With r2SCAN+U, we obtain for Ba₃O₆Ti₂ (space group I4/mmm, #139) a charge-current spin polarization P_j of 42 %.
With r2SCAN+rVV10, we obtain for CsGeTe₃Yb (space group Cmcm, #63) a charge-current spin polarization P_j of 37 %.
With r2SCAN+U, we obtain for CoO₄Sr₂ (space group C2/m, #12) a charge-current spin polarization P_j of 100 %.
With r2SCAN+rVV10, we obtain for Mo₃Se₈V (space group P6̄m2, #187) a charge-current spin polarization P_j of -39 %.
With r2SCAN+U+rVV10, we obtain for Br₈V₃ (space group R3̄m, #166) a charge-current spin polarization P_j of 100 %.
Calculations on As₃Cr₃Rb₂ (space group Amm2, #38) with r2SCAN yield a charge-current spin polarization P_j of -41 %.
With r2SCAN+rVV10, we obtain for InNa₃Pu₃Se₈ (space group R3̄m, #166) a charge-current spin polarization P_j of 100 %.
Calculations on CrCuKSSe₂ (space group P2₁/m, #11) with r2SCAN yield a charge-current spin polarization P_j of 0.0 %.
Calculations on Cl₆Cu₂LiMn (space group C2/c, #15) with r2SCAN+U yield a charge-current spin polarization P_j of 100 %.
With r2SCAN+rVV10, we obtain for Br₁₂NaPu₅ (space group C2/m, #12) a charge-current spin polarization P_j of 100 %.
With r2SCAN, we obtain for Ca₂NiP₃Zn₂ (space group P6₃/mmc, #194) a charge-current spin polarization P_j of -12 %.
Calculations on K₄MnNp₃Te₈ (space group R3̄m, #166) with r2SCAN+rVV10 yield a charge-current spin polarization P_j of 100 %.
Calculations on K4LiPu3O8 (space group C2/m) with r2SCAN+U yield a charge-current spin polarization P_j of 100 %.
With r2SCAN+U, we obtain for C₂FrNiO₆ (space group R3̄, #148) a charge-current spin polarization P_j of 100 %.
With r2SCAN+rVV10, we obtain for Cs3LiU2S6 (space group C2/m) a charge-current spin polarization P_j of 100 %.
With r2SCAN, we obtain for K₃S₆TiU₂ (space group C2/m, #12) a charge-current spin polarization P_j of 100 %.
Calculations on Ce₃Cs₃Se₈Sn (space group R3̄m, #166) with r2SCAN+rVV10 yield a charge-current spin polarization P_j of -37 %.
With r2SCAN+U, we obtain for Ce₂O₆Rb₃Sr (space group C2/m, #12) a charge-current spin polarization P_j of 100 %.
With r2SCAN+U, we obtain for W5O11(PO4)2 (space group P21) a charge-current spin polarization P_j of -2 %.
Calculations on Tl3Pu2VS6 (space group C2/m) with r2SCAN yield a charge-current spin polarization P_j of 100 %.
Calculations on F₁₁Np₂Sr (space group Ibam, #72) with r2SCAN+U yield a charge-current spin polarization P_j of 100 %.
Calculations on Cs2V3MoF12 (space group R-3m) with r2SCAN+U yield a charge-current spin polarization P_j of 100 %.
With r2SCAN+U+rVV10, we obtain for Fr2CrBr4 (space group I4/mmm) a charge-current spin polarization P_j of 100 %.
With r2SCAN+rVV10, we obtain for Np₂Se₆Tl₃V (space group C2/m, #12) a charge-current spin polarization P_j of 100 %.